DFT results

## BeZnS2 (space group P-4m2)
RPBE results
orientationally averaged effective hole mass (harmonic average): 0.466 m_0

## YScInN3 (space group I4mm)
DFT-PBEsol results
orientationally averaged effective hole mass (harmonic average): 0.375 m_0
shear modulus (VRH average): 110.8 GPa
Young's modulus E in the Hill approximation: 275.3 GPa
C11: 345.7 GPa
C12: 75.75 GPa

## CsCaH<sub>3</sub> (space group Pm-3m)
GLLB-SC results
remark: doubtful
orientationally averaged effective hole mass (harmonic average): 1.078 m_0

## Cd<sub>2</sub>SSe (space group P-4m2)
rev-vdW-DF2 results
orientationally averaged effective hole mass (harmonic average): 0.188 m_0

## antifluorite K<sub>2</sub>Te, +1% biaxial strain parallel to (001)
DFT (LDA) results
remark: doubtful
orientationally averaged effective hole mass (harmonic average): 2.284 m_0

## zinc-blende ZnO, -1.2% uniaxial deformation along [110]
PBE+D3(BJ) results
orientationally averaged effective hole mass (harmonic average): 0.353 m_0
strain energy: 0.642 meV/atom
σ (uniaxial, tension positive): -1.304 GPa
expt.: unstrained ZnO (wurtzite, P63mc): hole mass = 0.59 m_e (single value)

## CsBiSe<sub>2</sub> (space group R-3m)
vdW-DF-C09 results
remark: doubtful
orientationally averaged effective hole mass (harmonic average): 0.618 m_0

## calcite-type MgCO<sub>3</sub>
PBE+D4 results
orientationally averaged effective hole mass (harmonic average): 3.477 m_0

## B3 BeTe
DFT-PBE results
orientationally averaged effective hole mass (harmonic average): 0.284 m_0

## ScInN<sub>2</sub> (space group R3m), pressurized to 5 GPa
DFT-PBEsol results
orientationally averaged effective hole mass (harmonic average): 0.957 m_0

## InAlN<sub>2</sub> (space group R3m), under biaxial strain of +3% in the (0001) plane, other dimensions fixed
DFT-PBE results
orientationally averaged effective hole mass (harmonic average): 0.293 m_0

## Li<sub>4</sub>SeS (space group R-3m), SL with (m, n) = (1, 1)
DFT-PBEsol results
orientationally averaged effective hole mass (harmonic average): 0.617 m_0
shear modulus (VRH average): 29.79 GPa
Young's modulus E in the Hill approximation: 71.13 GPa
Poisson's ratio (Voigt–Reuss–Hill average): 0.194
polycrystalline longitudinal sound velocity: 5.766 km s⁻¹
transverse wave speed c<sub>T</sub> in a polycrystalline solid: 3.553 km s⁻¹